Simulation summary

Compound & Functional & Remark & Result \\
\hline
a-MgO–Al2O3–SiO2 (64.5 mol% MgO, 29 mol% Al2O3, 6.5 mol% SiO2) & a learned potential & - & mass density 2.891 g cm⁻³; atomic number density ρ_0 85.92 atoms/nm³; mean cationic coordination number 4.54 \\
a-HfO2–TiO2–Al2O3 (49.5 mol% HfO2, 40.7 mol% TiO2, 9.9 mol% Al2O3) & r2SCAN+rVV10 & a learned potential made the glass & mass density 6.525 g cm⁻³; E 138 GPa; mean cationic coordination number ⟨CN⟩ 5.78; bond length (mean) 2.011 Å; formation energy E_f -3.47 eV atom⁻¹ \\
amorphous Hf49Zr22Al16Y13 oxide & r2SCAN+rVV10 & a learned potential made the glass & mass density 7.148 g cm⁻³; E 144 GPa; mean cationic coordination number ⟨CN⟩ 6.12; bond length (mean) 2.100 Å; formation energy E_f -3.66 eV atom⁻¹ \\
a-HfO2–SiO2–Nb2O5 (57.8 mol% HfO2, 31.1 mol% SiO2, 11.1 mol% Nb2O5) & r2SCAN+rVV10 & a learned potential made the glass & mass density 6.061 g cm⁻³; E 88.7 GPa; mean cationic coordination number ⟨CN⟩ 5.44; bond length (mean) 1.970 Å; formation energy E_f -3.30 eV atom⁻¹ \\
a-Ge38Te34.1Se27.9 & a learned potential & - & mass density 4.880 g cm⁻³; atomic number density ρ_0 31.55 atoms/nm³; average coordination number 2.804 \\
a-Si0.61Al0.34Ca0.05O1.06N0.48 & r2SCAN+rVV10 & a learned potential made the glass & mass density 2.839 g cm⁻³; E 135 GPa; mean cationic coordination number ⟨CN⟩ 4.25; bond length (mean) 1.790 Å; formation energy E_f -2.40 eV atom⁻¹ \\
amorphous Ge52Zn30Hf18 oxide & r2SCAN+rVV10 & a learned potential made the glass & mass density 5.677 g cm⁻³; E 91.5 GPa; mean cationic coordination number ⟨CN⟩ 4.75; bond length (mean) 1.918 Å; formation energy E_f -2.10 eV atom⁻¹ \\
amorphous Ni77P23 alloy & r²SCAN & a learned potential made the glass & mass density 8.030 g cm⁻³; average coordination number 11.7; bond length (mean) 2.455 Å; formation energy E_f -0.316 eV atom⁻¹ \\
a-SnO2–GeO2–In2O3–Ga2O3 (52.6 mol% SnO2, 30.4 mol% GeO2, 10.5 mol% In2O3, 6.4 mol% Ga2O3) & r2SCAN+rVV10 & a learned potential made the glass & mass density 6.042 g cm⁻³; E 116 GPa; mean cationic coordination number ⟨CN⟩ 5.45; bond length (mean) 2.011 Å; formation energy E_f -1.76 eV atom⁻¹ \\
a-HfO2–Ta2O5–Y2O3 (56.1 mol% HfO2, 22.3 mol% Ta2O5, 21.6 mol% Y2O3) & r2SCAN+rVV10 & a learned potential made the glass & mass density 7.857 g cm⁻³; E 119 GPa; mean cationic coordination number ⟨CN⟩ 6.37; bond length (mean) 2.140 Å; formation energy E_f -3.56 eV atom⁻¹ \\
a-SiO2–La2O3 (77.3 mol% SiO2, 22.7 mol% La2O3) & a learned potential & - & mass density 3.883 g cm⁻³; atomic number density ρ_0 67.12 atoms/nm³; mean cationic coordination number 5.149 \\
a-SiO2–Y2O3–CaO–Na2O (77.1 mol% SiO2, 6.7 mol% Y2O3, 11.2 mol% CaO, 5 mol% Na2O) & r2SCAN+rVV10 & a learned potential made the glass & mass density 2.788 g cm⁻³; E 69.0 GPa; mean cationic coordination number ⟨CN⟩ 4.62; bond length (mean) 1.926 Å; formation energy E_f -3.10 eV atom⁻¹ \\